DFT results

- amorphous InGaZnO$_{4}$ quenched at 270 K/ps, In atom (neighbours O at 2.06, 2.10, 2.15, 2.19 and 2.21 Å; nearest metal Ga at 2.99 Å; 2.48 Å from the defect) at an O vacancy (charge +1; the missing O was bonded to 1 In, 1 Ga and 1 Zn; nearest metals Zn at 1.7 Å, Ga at 2.1 Å, In at 2.5 Å, Ga at 3.2 Å and Ga at 3.5 Å): r²SCAN (remark: a learned potential made the glass; this form is never the stable one in HSE06) spin-up minus spin-down s-electron count in the atomic PAW sphere 0.002 electrons, p-projected spin density integrated over the atomic PAW sphere 0.006 electrons, d spin density integrated over the atom's PAW sphere 0.006 electrons